Calculated properties

rhombohedral LaFeO3 (space group R-3c), +1.2% biaxial strain in the (0001) plane by AM05 => density of states within about 0.2 eV of the Fermi level 0.579 states/eV per atom, spin polarisation near the Fermi level -50.15 %, largest spin moment on one atom 3.275 μB; vs experiment: unstrained LaFeO3 (Pnma): ordered moment = 4.6 μB (for Fe)
YNiAs (space group P63/mmc) by PBEsol+DMFT => largest lasting moment of a d shell in the paramagnet 0.000 μB, largest instantaneous moment of a d shell 0.966 μB, mass enhancement of the quasiparticles 1.083
AlBP2 (space group P-4m2), -0.5% biaxial strain in the (001) plane by DFT-PBEsol => calculated band gap 0.4 eV
monoclinic Ba2Sb2O5 (space group P2_1/c) by DFT-r2SCAN => energy of formation -2.2 eV/atom